Simulation summary

HSE06 (partly with r2SCAN force constants) + T-matrix and Boltzmann transport predicts that Au on Si's site in 4H-SiC [P63mc] (4H polytype, hexagonal (h) Si site, neutral, 3 unpaired electrons, 1e20 defects/cm³) (remark: the same calculation in r2SCAN missed its lab check; leaves out scattering by the defect's spin or reorientation; from a small supercell, whose images affect the defect strongly) has a mean phonon-defect scattering rate (2 THz) of 9.7 ns⁻¹, a mean phonon-defect scattering rate (3 THz) of 1200 ns⁻¹, a mean phonon-defect scattering rate (4 THz) of 83 ns⁻¹, a mean phonon-defect scattering rate (6 THz) of 41 ns⁻¹, a mean phonon-defect scattering rate (8 THz) of 65 ns⁻¹ and a mean phonon-defect scattering rate (12 THz) of 99 ns⁻¹.